DFT results

At the DD-PBE0 level, substitutional N on the O site in amorphous In-Ga-O (In:Ga = 2:1) (at an O site originally bonded to Ga at 1.90 Å, In at 2.14 Å, In at 2.20 Å, In at 2.43 Å) (remark: a learned potential made the glass; not checked against measurements, and a related check on crystals missed; a single hole may be bound too weakly; one site in one model) shows a (+/0) level's depth below the conduction band minimum of 0.80 eV, a (0/-) level's depth below the conduction band minimum of 1.04 eV, a (+/0) level relative to the valence band maximum of 2.41 eV and a (0/-) level relative to the valence band maximum of 2.18 eV.

At the ωB97M-V//ωB97X-D3(BJ) level, the reaction Mo(C₂H₄)(CO)₃(g) → Mo(CO)₃(g) + C₂H₄(g) (remark: not checked against measurements) shows a BDE(0 K) of 1.24 eV.

At the LAK on r2SCAN geometries level, an O atom (bonded to 3 Ga at 1.87 to 1.89 Å) in amorphous mixed oxide of indium, gallium and zinc in the atomic proportions 3:1:2 (defect-free, quenched sample 7) (remark: such values missed their lab check; a learned potential made the glass) shows a ¹⁷O quadrupole coupling C_Q (eQV_zz/h) of 4.91 MHz.

At the r2SCAN+rVV10 level, an oxygen vacancy point defect sitting on the 180° wall between polar domains, wall plane (10-10), in ZnO with the wurtzite (B4) structure (the zigzag inversion boundary IDB*, charge +2, one defect per 101 Å² of wall, wall moving held flat) (remark: not checked against measurements; uncorrected for its images' field, which can attract the wall) shows an activation energy for the domain wall to step through the defect (easier direction) of 0.851 eV, an activation energy of the single wall step that crosses the defect, taken in the harder direction of 1.345 eV, an E<sub>a</sub> for domain-wall motion past the defect (overall, easy direction) of 1.788 eV and an overall activation energy for the domain wall to cross the defect, harder direction of 1.889 eV.

According to ωB97X-D3(BJ), the transition state of the gas-phase oxygen transfer PtCl2(CO) + N2O → PtOCl2(CO) + N2 (singlet path) has a breaking nitrogen–oxygen bond distance of 1.71 Å, a bond order (Mayer) of the N–O bond undergoing cleavage of 0.45, a length of the forming Pt–O bond of 1.91 Å and a Mayer bond order of the developing platinum–oxygen bond of 0.87.

At the CCSD(T)//ωB97X-D3(BJ) level, the gas-phase dissociative electron attachment e⁻ + SiH2F → SiH2 + F⁻ (remark: not checked against measurements) shows a 0 K thermochemical threshold energy of 2.02 eV.

At the r²SCAN level, F-43m SiGe containing 7.3×10²⁰ cm⁻³ of Bi_Si defects (3.12% of Si sites) (ordered alloy, periodic array of neutral dopants, at the undoped r2SCAN lattice, no spin-orbit coupling) (remark: the same calculation in HSE06 missed its lab check) shows a calculated doping-induced band gap change between the host-like band edges of -0.051 eV.

At the r2SCAN on r2SCAN+rVV10 geometries level, a surface Mo atom (bonded to H, 2 O and 10 Mo, and to As of the adsorbate; 1.0 Å below the adsorbate-free surface's top heavy atom) beside reacted AsH3 (split into AsH (on Mo) and 2 × H (on Mo)) on (110) surface of molybdenum with a 2×1 superstructure of oxygen in threefold hollows at half-monolayer coverage (coverage 0.89 per nm²) (remark: other products may be lower) shows a Bader charge on Mo in the ground state of 0.71 e and a Bader charge on core-ionised Mo, counting the hole's positive charge of 0.24 e.